According to optB88-vdW//rev-vdW-DF2, loss of one Cl atom from adsorbed SiBrCl to the surface, forming SiBr* and Cl*, on Si-terminated TiSi2 (C54) (111) (remark: the same calculation in rev-vdW-DF2 missed its lab check; the saddle has no imaginary mode on a rigid slab; the surface itself rearranges) has an activation barrier from the adsorbed reactant of 0.54 eV.

According to rev-vdW-DF2, CH2CHCH2(ads) → CH2CHCH(ads) + H(ads) on the Ir(211) surface (remark: this method missed its lab check) has an activation barrier from the adsorbed reactant of 0.57 eV.

At the rev-vdW-DF2 level, NH* dissociation to H* and N* on the Ni/Si-terminated NiSi(111) surface (remark: this method missed its lab check) shows an activation barrier from the adsorbed reactant of 1.48 eV.

According to rev-vdW-DF2, SiClF3* dissociation to SiF3* + Cl* over the Ru/Si-terminated CsCl-type RuSi(110) slab (remark: this method missed its lab check) has an activation barrier from the adsorbed reactant of 0.59 eV and an energy of the transition state relative to the gas-phase reactant of 0.32 eV.

According to r2SCAN+rVV10//rev-vdW-DF2, the elementary step RhCl(PF3)* → RhCl* + PF3* on RhAl(110) with mixed Al/Rh termination (remark: the same calculation in rev-vdW-DF2 missed its lab check) has an activation barrier from the adsorbed reactant of 0.80 eV.

According to optB88-vdW//rev-vdW-DF2, CH3NC(CH3)NC(ads) → CH2NC(CH3)NC(ads) + H(ads) on the Rh(111) surface (remark: the same calculation in rev-vdW-DF2 missed its lab check) has an activation barrier from the adsorbed reactant of 0.66 eV.

At the RPBE//rev-vdW-DF2 level, the elementary step MoO(NH)(OH)Cl2* → MoO(OH)Cl2* + NH* on the Mo/N termination of β-Mo2N(001) (remark: a lower path, on which other bonds change too, may exist; a much lower path may exist) shows an activation barrier from the adsorbed reactant of 1.69 eV.

At the optB88-vdW//rev-vdW-DF2 level, scission of surface-bound CH3NC(C)O into surface-bound CH3NCO and a carbon adatom on Ru(10-11) (remark: the same calculation in rev-vdW-DF2 missed its lab check) shows an activation barrier from the adsorbed reactant of 0.66 eV.